DFT results

Calculations on holes in Zn$_{3}$CdSe$_{4}$ (P$\bar{4}$3m) with r2SCAN+SOC yield a Seebeck coefficient at 300 K and a carrier concentration of 1e+18 cm⁻³ of 513 μV K⁻¹, a Seebeck coefficient at 300 K and a carrier concentration of 1e+19 cm⁻³ of 318 μV K⁻¹, a Seebeck coefficient at 300 K and a carrier concentration of 1e+20 cm⁻³ of 142 μV K⁻¹ and a Seebeck coefficient at 300 K and a carrier concentration of 1e+21 cm⁻³ of 48 μV K⁻¹.

Calculations on AuAl5Te8 (P-42m) (evaluated at temperature T = 300 K) with r2SCAN+rVV10 yield a median mean free path of heat carriers of 9.2 nm, a median v$_{g}$ of heat-carrying phonons of 1.3 km/s and a median relaxation time of heat-carrying phonons of 7.8 ps.

Calculations on Cd$_{4}$Te$_{2}$SeS (I$\bar{4}$2m) with r2SCAN+rVV10 yield a formation energy relative to the convex hull of 26 meV atom⁻¹, an E$_{coh}$ per atom of 2.62 eV atom⁻¹, a theoretical density of 5.56 g/cm3 and a spin-orbit-corrected formation energy per atom of -0.605 eV atom⁻¹.

With r2SCAN+SOC, we obtain for holes in P-AuBr a Seebeck coefficient at 900 K and a carrier concentration of 1e+18 cm⁻³ of 738 μV K⁻¹, a Seebeck coefficient at 900 K and a carrier concentration of 1e+19 cm⁻³ of 540 μV K⁻¹, a Seebeck coefficient at 900 K and a carrier concentration of 1e+20 cm⁻³ of 342 μV K⁻¹ and a Seebeck coefficient at 900 K and a carrier concentration of 1e+21 cm⁻³ of 149 μV K⁻¹.

Calculations on IrPTe (Pbca) with r2SCAN+SOC (remark: The undoped crystal's own electrons and holes change the coefficient by 10 μV/K or more up to 10¹⁸ per cm³ at 900 K, and the second set's often at heavier doping and lower temperature too. Those values hang on the gap, and on giving electrons and holes the same relaxation time. r2SCAN usually makes a gap too narrow. HSE06 gives these bands a gap of 1.54 eV) yield an undoped electrical conductivity over relaxation time along the a axis at 600 K of 0.00022 ×10¹⁸ per Ω m s, an undoped electrical conductivity over relaxation time along the a axis at 900 K of 0.012 ×10¹⁸ per Ω m s, a σ$_{bb}$/τ at zero doping and T = 600 K of 0.00019 ×10¹⁸ per Ω m s, a σ$_{bb}$/τ at zero doping and T = 900 K of 0.011 ×10¹⁸ per Ω m s, a relaxation-time-normalized electrical conductivity of the undoped crystal parallel to the c axis at 600 K of 0.00052 ×10¹⁸ per Ω m s and a relaxation-time-normalized electrical conductivity of the undoped crystal parallel to the c axis at 900 K of 0.029 ×10¹⁸ per Ω m s.

Calculations on GeSiS$_{3}$ (P2$_{1}$/c) (T = 300 K) with r2SCAN+rVV10 yield a κ$_{ph}$ ∥ a of 1.2 W m⁻¹ K⁻¹, a lattice thermal conductivity along the b axis of 1.1 W m⁻¹ K⁻¹ and a LTC along the c-axis of 3.4 W m⁻¹ K⁻¹.

With r2SCAN, we obtain for low-temperature argyrodite Li$_{6}$AsS$_{5}$I a RI for light linearly polarised in the direction θ = 67° (from z), φ = 0° (from x) of 1.987, a RI for light linearly polarised in the direction θ = 23° (from z), φ = 180° (from x) of 1.993 and a refractive index for light polarized along the b axis of 2.008.

With r2SCAN, we obtain for Ca(PF6)F (P-1) a one-dimensional r.m.s. amplitude of vibration of calcium atoms at 298 K of 0.112 Å, a one-dimensional r.m.s. amplitude of vibration of phosphorus atoms at 298 K of 0.105 Å and a one-dimensional r.m.s. amplitude of vibration of fluorine atoms at 298 K of 0.137 Å.

Calculations on monoclinic WZnO$_{4}$ with r2SCAN yield a one-dimensional r.m.s. amplitude of vibration of zinc atoms at 0 K of 0.043 Å, a one-dimensional r.m.s. amplitude of vibration of tungsten atoms at 0 K of 0.027 Å and a one-dimensional r.m.s. amplitude of vibration of oxygen atoms at 0 K of 0.054 Å.

Calculations on AsOF (P2$_{1}$) with r2SCAN+rVV10 and r2SCAN (remark: signs depend on the cell's orientation) yield a piezoelectric charge constant (d$_{34}$) of -11.7 pC/N and a piezoelectric charge constant (d$_{36}$) of 5.8 pC/N.

Calculations on Sr$_{2}$SiO$_{4}$ (Fddd) with r2SCAN yield a one-dimensional r.m.s. amplitude of vibration of strontium atoms at 0 K of 0.041 Å, a one-dimensional r.m.s. amplitude of vibration of silicon atoms at 0 K of 0.043 Å and a one-dimensional r.m.s. amplitude of vibration of oxygen atoms at 0 K of 0.060 Å.

Calculations on calcite-type ScBO$_{3}$ with r2SCAN yield a highest phonon frequency ω$_{max}$ of 1383 cm^-1, a highest long-wavelength LO phonon frequency ω$_{LO}$ of 1383 cm^-1, a mean vibrational frequency of 536 cm^-1, a Debye temperature θ$_{D}$ from the average phonon frequency of 1027 K, a maximum phonon gap of 270 cm^-1 and a zero-point energy correction of 99.6 meV atom⁻¹.

With r2SCAN, we obtain for Ag$_{2}$S$_{2}$O$_{7}$ (P$\bar{1}$) a clamped-ion dielectric permittivity ε(∞) of 3.03, an ionic dielectric constant ε$_{ion}$ of 5.44, a real part of the refractive index of 1.74, a birefringence Δn of 0.040, a sub-bandgap reflectance of 0.073 and a clamped-ion polarisability of 13.7 Å³ per formula unit.

Calculations on holes in TiZrCa$_{2}$Ge$_{2}$O$_{10}$ (P$\bar{1}$) with r2SCAN+SOC yield a Seebeck coefficient at 600 K and a carrier concentration of 1e+18 cm⁻³ of 772 μV K⁻¹, a Seebeck coefficient at 600 K and a carrier concentration of 1e+19 cm⁻³ of 574 μV K⁻¹, a Seebeck coefficient at 600 K and a carrier concentration of 1e+20 cm⁻³ of 376 μV K⁻¹ and a Seebeck coefficient at 600 K and a carrier concentration of 1e+21 cm⁻³ of 190 μV K⁻¹.

With r2SCAN+SOC, we obtain for holes in Au$_{3}$Rb$_{3}$Sb$_{2}$ (R$\bar{3}$m) (remark: The undoped crystal's own electrons and holes change the coefficient by 10 μV/K or more up to 10¹⁸ per cm³ at 900 K, and the second set's often at heavier doping and lower temperature too. Those values hang on the gap, and on giving electrons and holes the same relaxation time. r2SCAN usually makes a gap too narrow. HSE06 gives these bands a gap of 1.46 eV) a Seebeck coefficient at 900 K and a carrier concentration of 1e+18 cm⁻³ of 705 μV K⁻¹, a Seebeck coefficient at 900 K and a carrier concentration of 1e+19 cm⁻³ of 530 μV K⁻¹, a Seebeck coefficient at 900 K and a carrier concentration of 1e+20 cm⁻³ of 332 μV K⁻¹ and a Seebeck coefficient at 900 K and a carrier concentration of 1e+21 cm⁻³ of 143 μV K⁻¹.

Calculations on holes in CuYBaTe$_{2}$S (Cmcm) with r2SCAN+SOC (remark: The undoped crystal's own electrons and holes change the coefficient by 10 μV/K or more up to 10¹⁹ per cm³ at 900 K, and the second set's often at heavier doping and lower temperature too. Those values hang on the gap, and on giving electrons and holes the same relaxation time. r2SCAN usually makes a gap too narrow. HSE06 gives these bands a gap of 1.06 eV) yield a Seebeck coefficient at 300 K and a carrier concentration of 1e+18 cm⁻³ of 420 μV K⁻¹, a Seebeck coefficient at 300 K and a carrier concentration of 1e+19 cm⁻³ of 233 μV K⁻¹, a Seebeck coefficient at 300 K and a carrier concentration of 1e+20 cm⁻³ of 103 μV K⁻¹ and a Seebeck coefficient at 300 K and a carrier concentration of 1e+21 cm⁻³ of 34 μV K⁻¹.

Calculations on Mo$_{3}$CsSe$_{3}$ (P6$_{3}$/m) with HSE06+SOC yield a ratio of electrical conductivity to relaxation time at 300 K without doping of 58 ×10¹⁸ per Ω m s, a ratio of electrical conductivity to relaxation time at 600 K without doping of 70 ×10¹⁸ per Ω m s and a ratio of electrical conductivity to relaxation time at 900 K without doping of 72 ×10¹⁸ per Ω m s.

Calculations on holes in SrP2O6 (P21/c) with HSE06+SOC (remark: The holes are so heavy that they may hop rather than move in bands, which the calculation assumes) yield a (PF/τ)_max (300 K) of 4.2 ×10¹⁰ W/(m K² s), a (PF/τ)_max (600 K) of 4.0 ×10¹⁰ W/(m K² s) and a (PF/τ)_max (900 K) of 3.5 ×10¹⁰ W/(m K² s).

With r2SCAN+U, we obtain for Ni$_{3}$Mo$_{2}$O$_{11}$Te (C2/m) (T = 600 K) a cubic anharmonicity of the forces at classical thermal amplitudes as a percentage of the harmonic term of 20, a % of heat-carrying phonon scattering from 4ph processes of 10 and an off-diagonal contribution to lattice thermal conductivity in percent of 22.

Calculations on Pd$_{3}$Cs$_{2}$Te$_{4}$ (Fmmm) with r2SCAN+rVV10 yield a vibrational Helmholtz free energy at 50 K of 17 meV atom⁻¹, a vibrational Helmholtz free energy at 100 K of 9 meV atom⁻¹, a vibrational Helmholtz free energy at 200 K of -23 meV atom⁻¹, a vibrational Helmholtz free energy at 298 K of -67 meV atom⁻¹, a vibrational Helmholtz free energy at 600 K of -244 meV atom⁻¹ and a vibrational Helmholtz free energy at 1000 K of -539 meV atom⁻¹.

With HSE06+SOC, we obtain for holes in C$_{14}$H$_{18}$CdO$_{12}$S$_{2}$ (P$\bar{1}$) (remark: The holes are so heavy that they may hop rather than move in bands, which the calculation assumes) a Seebeck coefficient at 900 K and a carrier concentration of 1e+18 cm⁻³ of 759 μV K⁻¹, a Seebeck coefficient at 900 K and a carrier concentration of 1e+19 cm⁻³ of 560 μV K⁻¹, a Seebeck coefficient at 900 K and a carrier concentration of 1e+20 cm⁻³ of 361 μV K⁻¹ and a Seebeck coefficient at 900 K and a carrier concentration of 1e+21 cm⁻³ of 158 μV K⁻¹.

Calculations on holes in Ti$_{2}$TeSe$_{6}$ (C2/m) with r2SCAN+SOC (remark: The undoped crystal's own electrons and holes change the coefficient by 10 μV/K or more up to 10¹⁹ per cm³ at 300 K, up to 10²⁰ at 600 K and up to 10²⁰ at 900 K, and the second set's often at heavier doping and lower temperature too. Those values hang on the gap, and on giving electrons and holes the same relaxation time. r2SCAN usually makes a gap too narrow. HSE06 gives these bands a gap of 0.38 eV) yield a Seebeck coefficient at 600 K and a carrier concentration of 1e+18 cm⁻³ of 10 μV K⁻¹, a Seebeck coefficient at 600 K and a carrier concentration of 1e+19 cm⁻³ of 29 μV K⁻¹, a Seebeck coefficient at 600 K and a carrier concentration of 1e+20 cm⁻³ of 112 μV K⁻¹ and a Seebeck coefficient at 600 K and a carrier concentration of 1e+21 cm⁻³ of 65 μV K⁻¹.

With r2SCAN, we obtain for IrRuF$_{6}$ (P312) a Ru-projected mean phonon frequency of 247 cm^-1, an Ir-projected mean phonon frequency of 182 cm^-1 and a F-projected mean phonon frequency of 353 cm^-1.

With r2SCAN+U, we obtain for Cr2VMoO6 (R3) a specific heat at constant volume at 298 K of 0.529 J/(g K).